Calculated properties

rhombohedral Sr$_{10}$As$_5$ClBr$_4$ (#166)
functional: DFT-PBE
E$_f$: -1.67 eV/atom